Task: estimate the LAK with a full core hole on r²SCAN geometries result for an O atom (neighbours Ga at 1.82 Å (which has 4 O), In at 2.17 Å (6 O), Ga at 2.24 Å (5 O); 3.92 Å from the defect) at an O vacancy (charge +2; the missing O was bonded to 2 Ga and 1 Zn; nearest metals Ga at 2.2 Å, Zn at 2.5 Å, Ga at 2.9 Å, Ga at 3.0 Å and Ga at 3.2 Å) in a-In–Ga–Zn–O with cation ratio In:Ga:Zn = 1:4:1 (convolved with a 1 eV broadening function, energies calibrated on the observed peak of ZnO) (remark: such values missed their lab check; a learned potential made the glass; includes a lasting rearrangement of the glass).
Answer: photon energy at which the O K-edge absorption cross section first reaches 0.25 Mb 531.41 eV, spectral centroid E_c of the oxygen K-edge absorption in the range 528 to 548 eV 538.32 eV, E_peak (O K-edge XAS, peak 1 of 4) 532.4 eV, E_peak (O K-edge XAS, 2nd of 4 peaks) 534.5 eV, oxygen K-edge NEXAFS peak position (3rd peak out of 4) 538.3 eV and O K-edge XAS peak position (4th of 4 peaks) 543.4 eV

Q: What does RPBE + harmonic transition-state theory on rescaled rev-vdW-DF2 geometries and vibrations give for inward diffusion of H at γ-TiAl(110) terminated by Al (indices of the four-atom cell, the most weakly bound atom of an adsorbed layer of 10.2 H atoms/nm² (7 per cell), with the others left on the surface, from its most stable site up to 2.15 Å deep to that 2.15 to 5 Å deep, no tunneling) (remark: not checked against measurements)?
A: The log₁₀ k (T = 200 °C, k in s⁻¹) is 7.7, the log₁₀ k (T = 300 °C, k in s⁻¹) is 8.5 and the log₁₀ k (T = 400 °C, k in s⁻¹) is 9.2.

Task: estimate the r²SCAN+rVV10//rev-vdW-DF2 result for the reaction Ni(CH3CH(CH3)NC(CH3)NC(CH3)CH3)(iPr-amd)* → Ni(iPr-amd)* + CH3CH(CH3)NC(CH3)NC(CH3)CH3* on Al-terminated NiAl(100) (iPr-amd: N,N'-diisopropylacetamidinate) (remark: the same calculation in rev-vdW-DF2 missed its lab check; only an estimate, as no saddle converged).
Answer: forward activation barrier from the adsorbed reactant 0.71 eV

Task: estimate the r²SCAN+rVV10 result for cation-codoped polar orthorhombic Hf0.5Zr0.5O2 containing Si (6.25% of cation sites) and Ce (6.25% of cation sites) (unstressed, disorder represented by a single Hf14Zr14Si2Ce2O64 quasirandom cell).
Answer: effective coordination number of silicon 4.3, average bond distance of Si to its bonded neighbors 1.709 angstrom, effective coordination number of hafnium 6.5, average bond distance of Hf to its bonded neighbors 2.122 angstrom, effective coordination number of zirconium 6.5 and average bond distance of Zr to its bonded neighbors 2.137 angstrom

Q: What does r²SCAN on HSE06 geometries give for the complex formed by a Zn-for-Al substitution and a vacancy on the O sublattice (Zn_{Al}–V_{O}) in α-alumina [R-3c] (0 charge state, S = 1/2, symmetry close to C1)?
A: The spin population summed over all Al atoms is 0.39 electrons, the spin population summed over all O atoms is 0.34 electrons and the spin population summed over all Zn atoms is 0.27 electrons.

Task: estimate the DFT-r2SCAN result for an O atom (bonded to 4 In; to 3 In without the defect; 3.81 Å from the defect) at an O vacancy (charge 0; the missing O was bonded to 4 In; nearest metals In at 1.7 Å, In at 1.9 Å, In at 2.3 Å, In at 2.4 Å and Ga at 3.5 Å) in amorphous In-Ga oxide (In:Ga = 2:1) (remark: such values missed their lab check; a learned potential made the glass; it may ionize in a larger cell).
Answer: electric quadrupole coupling constant C_Q of the O-17 nucleus 3.61 MHz and quadrupole asymmetry parameter η 0.51

Q: What does r²SCAN+rVV10 give for the short-circuited TiN(111)/Pca2_1-Hf0.5Zr0.5O2(001)/TiN(111) heterostructure with each electrode terminated by its Ti plane (8 cation planes thick, ordered alloy, rock-salt TiN strained to fit the film, abrupt single-domain model, polarization counted from cubic fluorite, with Nb in place of the metal of the electrode's first plane at its top interface, polarized toward the top interface, at the interface that the polarization points toward) (remark: not checked against measurements)?
A: The areal density of O(film)–Nb(electrode) contacts is 10.1 per nm², the min. contact length (film O to electrode Nb) is 2.09 angstrom, the average length of interfacial contacts between O atoms of the film and Nb atoms of the electrode is 2.19 angstrom, the areal density of Zr(film)–Nb(electrode) contacts is 15.1 per nm², the min. contact length (film Zr to electrode Nb) is 2.89 angstrom and the average length of interfacial contacts between Zr atoms of the film and Nb atoms of the electrode is 3.36 angstrom.

Task: estimate the DFT-r2SCAN result for the complex formed by a Bi substitutional and a Si self-interstitial (Bi_{Si}–Si_{i}) in c-silicon (overall spin moment 0 μB when the defect charge is +1, 1 μB when it is 0, metastable arrangement when it is 0) (remark: from an extrapolated curve; such values missed their lab check).
Answer: E(q = 0, R_eq of q = +1) − E(q = 0, R_eq of q = 0) 0.08 eV and S_HR in charge state 0, from the geometry of charge state +1 9.4

Q: What does rev-vdW-DF2 give for the reaction MoF5(g) + 13 SiHCl3(g) → MoSi2(s) + 27/4 SiCl4(g) + 4 SiCl3F(g) + 1/4 SiF4(g) + 13/2 H2(g) (remark: this method missed its lab check, putting depositions too far uphill)?
A: The electronic energy change of the reaction, ΔE is -6.88 eV, the Gibbs reaction energy at 200 °C, all gases at 1 bar each is -7.87 eV, the Gibbs reaction energy at 300 °C, all gases at 1 bar each is -8.02 eV and the Gibbs reaction energy at 400 °C, all gases at 1 bar each is -8.19 eV.

Task: estimate the r²SCAN+rVV10 result for a loss peak (mostly the O-H stretch of OH bonded to two Zn) in the infrared difference spectrum (after less before, reacting groups only, field normal to the surface, 20 cm-1 line width) of the step O-H* + MoO2Cl2 → O-MoO2Cl* + HCl on a-InGaZnO4 terminated by OH at an areal density of 6.9 nm⁻² (1.2 nm² surface cell) (remark: such values missed their lab check in r2SCAN+rVV10; one small patch, and a learned potential made the glass; the product may have lower forms).
Answer: harmonic vibrational wavenumber ν̃ 3766 cm^-1

Q: What does PBEsol on r²SCAN geometries give for vacancy-assisted Mn migration in vanadium nitride [P-6m2] (on the V sublattice, in a pair with one V vacancy) (remark: not checked against measurements; activation energies built on it missed their lab check)?
A: The migration energy in the (001) plane is 2.41 eV, the upper bound on the barrier to 3D long-range migration, E_m is 2.68 eV and the highest saddle-point energy for solute jumps, relative to the most stable solute–vacancy pair is 2.26 eV.

Task: estimate the DFT-r2SCAN result for equiatomic iron-cobalt [Pm-3m] (under uniaxial tension along [100], all other stress components relaxed) (remark: the same calculation in PBEsol missed its lab check; the functionals may not fail in the same way).
Answer: ideal strength in tension (first peak of the true stress vs. strain curve) 22.9 GPa

Q: What does DFT-r2SCAN give for a Ga atom (bonded to 4 O; 3.32 Å from the defect) at an O vacancy holding one H (charge +1; as H on metal; the missing O was bonded to 3 Ga; nearest metals Ga at 1.6 Å, Ga at 2.7 Å, Ga at 3.2 Å, Ga at 3.4 Å and Zn at 3.4 Å) in amorphous Ga-Zn oxide (Ga:Zn = 2:1) (remark: such values missed their lab check; a learned potential made the glass)?
A: The gallium-71 quadrupolar coupling C_Q is -28.6 MHz and the quadrupole asymmetry parameter η is 0.48.

Q: What does DFT-HSE06 give for the complex formed by a Ba-for-Hf substitution and a Nb-for-Hf substitution (Ba_{Hf}–Nb_{Hf}) in monoclinic hafnium oxide [P2_1/c] (charge 0, spin 1/2, about C1 symmetry, nucleus: O with 2 Hf at 2.00 to 2.06 Å, 1 O at 2.04 Å and 1 Ba at 2.45 Å, 2.04 Å from the atom with the most spin) (remark: this charge is never the stable one)?
A: The smallest-magnitude principal value of the ¹⁷O hyperfine tensor is 4.92 MHz, the ¹⁷O A-tensor eigenvalue of intermediate magnitude is 6.56 MHz, the principal component of A(¹⁷O) with the largest absolute value is -211 MHz and the core spin-polarisation contribution to A_iso(¹⁷O) is 61.9 MHz.

Q: What does r²SCAN+rVV10 give for a loss peak (mostly the rock of CH3 bonded to N) in the infrared difference spectrum (after less before, reacting groups only, field normal to the surface, 20 cm-1 line width) of the step N-Hf(NH2)(NEtMe)2* + NH3 → N-Hf(NH2)2(NEtMe)* + HNEtMe (earlier: Hf(NEtMe)4 binds at N-H and loses NEtMe as HNEtMe, then NH3 replaces the grafted group's NEtMe with NH2, releasing HNEtMe) on β-Si3N4(0001) with surface densities of 6.0 nm⁻² for NH2 and 6.0 nm⁻² for NH (1.5 nm² surface cell) (remark: such values missed their lab check in r2SCAN+rVV10; the product may have lower forms)?
A: The harmonic vibrational wavenumber ν̃ is 1229 cm^-1.

Task: estimate the r²SCAN+rVV10 result for the ligand transfer F* + Hhfac → hfac* + HF, which hands hfac to a top Sn atom (originally bonded to 6 F) on SnF4 (001) (1.65 nm² supercell) (remark: this method missed its lab check on barriers; a higher saddle may lie on the way; a more strongly bound state lies off this path).
Answer: overall activation barrier including product desorption (maximum energy increase from any state to a subsequent one) 0.68 eV

Q: What does r²SCAN+rVV10 on rev-vdW-DF2 geometries give for an ordered monolayer of the phosphonic acid C10H6F17O3P (R-PO(OH)2 → RPO3H* + H*, R = 1H,1H,2H,2H-perfluorodecyl, H* on a surface anion) on bare β-Ga2O3(010) (1.46 molecules per nm², 1 per cell) (remark: not checked against measurements; the uncoated surface has a lower, rebuilt form; protons moved, so the layer isn't quite the equation's product)?
A: The ΔE_rxn per molecule (vs uncoated surface + gas, negative if favourable) is -5.48 eV.

Task: estimate the HISS result for a Cd-for-Zr substitution (Cd_{Zr}) in monoclinic zirconia (μ_tot(q = +2) = 2 μB, μ_tot(q = +1) = 1 μB) (remark: the same atoms are lower as another defect; the host also self-traps holes; such values missed their lab check).
Answer: optical ionization energy (vertical) for hole detrapping from charge +2 2.35 eV

Task: estimate the PBEsol ΔSCF on r²SCAN+rVV10 geometries result for a surface F atom (bonded to Al; level with the adsorbate-free surface's top heavy atom; one of 3 alike) beside intact adsorbed ZrCl4 on (0001) surface of AlN with three fluorine atoms for every four outermost aluminum atoms (adsorbate coverage of 1.00 per nm²) (remark: its lab check passed, but had no case like this; the slab has an unscreened polarization field; the slab's own field lowers the top's lines by roughly 0.55 eV against the substrate's; a bond of the surface opens).
Answer: BE(F 1s) relative to E_vac of the surface prior to adsorption (single-line experimental calibration) 690.15 eV

Q: What does DFT-HSE06 give for a Ce-for-Sr substitution (Ce_{Sr}) in Aurivillius-phase strontium bismuth tantalate [Cmc2_1]?
A: The distance between Ce and its nearest neighbor O in the +2 charge state is 2.20 angstrom, the Δr(Ce) from the lattice site, q = +2 is 0.13 angstrom, the distance between Ce and its nearest neighbor O in the +1 charge state is 2.41 angstrom and the Δr(Ce) from the lattice site, q = +1 is 0.03 angstrom.

Task: estimate the rev-vdW-DF2 result for a single Pd dopant replacing a host atom 2.1 Å under the Cu(111) surface.
Answer: vertical position of Pd above the clean surface's outermost atoms -2.04 angstrom, Pd displacement from the ideal lattice site 0.02 angstrom, shortest Pd–Cu distance 2.58 angstrom, Bader charge on Pd -0.36 e and largest shift in a host atom's position 0.07 angstrom

Task: estimate the harmonic transition-state theory on RPBE//rev-vdW-DF2 result for the reaction cyclo[CCCH2CH2CH(O)CCH2CH]* → cyclo[CCCH2CH2CH(O)CCHCH]* + H* on Ir(100).
Answer: log10 of the rate constant of the forward reaction in s⁻¹ at 200 °C 8.2, log10 of the rate constant of the forward reaction in s⁻¹ at 300 °C 9.1, log10 of the rate constant of the forward reaction in s⁻¹ at 400 °C 9.8 and log10 of the site-normalized backward rate constant in s⁻¹ at unit coverages, 300 °C 6.4

Q: What does LAK on r²SCAN geometries give for an O atom (bonded to 1 Ga and 3 Zn at 1.92 to 2.09 Å) in a-In–Ga–Zn–O with cation ratio In:Ga:Zn = 1:3:6 (pristine structure from quench run 7) (remark: such values missed their lab check; a learned potential made the glass)?
A: The electric quadrupole coupling constant C_Q of the O-17 nucleus is 2.16 MHz.

Q: What does G0W0@ωB97X-D3(BJ)//ωB97X-D3(BJ) give for gaseous SnCl2I2 (name: dichlorodiiodotin) (remark: not checked against measurements)?
A: The E_B of occupied level 8 (numbered from the HOMO, degenerate levels grouped) is 16.8 eV, the E_B of occupied level 9 (numbered from the HOMO, degenerate levels grouped) is 21.9 eV, the E_B of occupied level 10 (numbered from the HOMO, degenerate levels grouped) is 25.0 eV and the E_B of occupied level 11 (numbered from the HOMO, degenerate levels grouped) is 25.5 eV.

Task: estimate the PBEsol on r²SCAN geometries result for a Ga-for-N substitution (Ga_{N}) in titanium nitride [Fm-3m] (rich limits from the elemental reference phases or the onset of spontaneous vacancy formation, neglecting secondary compound phases) (remark: not checked against measurements).
Answer: defect formation energy of dissolved Ga, Ti-rich chemical potentials, bulk Ga reference 4.56 eV and defect formation energy of dissolved Ga, N-rich chemical potentials, bulk Ga reference 7.10 eV

Task: estimate the rev-vdW-DF2 result for the surface reaction Si3H8* → SiH3SiH2SiH2* + H* on the (111) face of NiSi with mixed Ni–Si termination and 1.9 preadsorbed OCH(CH3)CH2N(CH3)2 per nm² (1.54 nm² cell, dmap: 1-dimethylamino-2-propoxide) (remark: this method missed its lab check on clean surfaces' barriers; the layer rearranges into a lower form than its reference; the layer has a lower arrangement that the search missed; getting through the layer probably has a higher barrier; no saddle, as the path falls straight to the products).
Answer: proposed-path peak energy vs. separately adsorbed products 1.29 eV

Q: What does DFT-PBEsol give for La,H-codoped polar orthorhombic HfO2 (Pca2₁) with La on 3.12% of cation sites and H on 1.56% of anion sites (unstressed, disorder represented by a single Hf31LaO63H quasirandom cell)?
A: The mean static dielectric constant at fixed strain is 22.5, the ε_aa(0) at fixed strain, a being the long axis is 20.0, the constant-strain static dielectric constant, b-axis component is 24.7 and the static dielectric tensor component ε_33 at fixed strain, with 3 along the polar axis c is 22.7.

Task: estimate the DFT-HSE06 result for substitutional nitrogen (N_O) near the interface in an amorphous HfO2-on-In2O3 stack, both layers amorphous (0.6 Å into the a-In2O3 from interface 1) (remark: one site in one model; a metastable level; the glass itself may hold the carrier; includes a wider rearrangement of the stack; this method missed its lab check).
Answer: trap energy E_T − E_V for the +3/+2 transition, with respect to the a-In2O3 valence band 1.92 eV

Task: estimate the LAK on r²SCAN geometries result for an O atom (bonded to 1 In and 1 Ga; to 1 In and 2 Ga without the defect; 2.45 Å from the defect) at an O vacancy with two H 4.2 and 7.2 Å away (charge +2; as one H on metal and a hydroxyl; the missing O was bonded to 3 Ga; the metals nearest to the vacant site are Ga at 1.9 Å, Ga at 2.2 Å, Ga at 2.3 Å, Ga at 3.0 Å and Ga at 3.0 Å) in amorphous In-Ga mixed oxide with a molar In-to-Ga ratio of 1:5 (remark: such values missed their lab check; a learned potential made the glass).
Answer: electric quadrupole coupling constant C_Q of the O-17 nucleus 5.15 MHz

Q: What does HSE06 on r²SCAN+rVV10 geometries give for 2H-MoSe2 (P63/mmc) with a substitutional Re_Mo density of 6.7×10²⁰ cm⁻³ (4.17% of the Mo sublattice) (bulk layered material, ordered neutral dopants, lattice constants fixed at pristine r2SCAN+rVV10 values, SOC neglected) (remark: not checked against measurements; unreliable, as the coarse k-mesh may polarize the carriers falsely)?
A: The VBM spin splitting (minority − majority) is 0.021 eV and the CBM exchange splitting ΔE_ex (minority − majority) is 0.011 eV.

Task: estimate the r²SCAN-D4/SMD//B3LYP-D4 result for the aqueous cleavage of the Si-O bond of Si(OH)2F-OSiH3 (a cluster model of SiO2) by F⁻ (1 further explicit water, etchant at 1 mol/L, associative path) (remark: this method missed its lab check; with so few waters the barrier may be far off).
Answer: ΔG‡ at 25 °C (maximum rise in G from the reactants or any prior minimum) 54.0 kJ/mol and log10 of the Eyring rate constant per bond (s⁻¹) at 25 °C and 1 M etchant 3.3

Q: What does RPBE-D3//r²SCAN+rVV10 give for CH4 on the pristine SrO-terminated (001) surface of tetragonal SrTiO3 (molecular adsorption, coverage 0.83 nm⁻²) (remark: the real surface's reconstruction is left out)?
A: The binding energy to the surface (negative if bound) is -0.24 eV.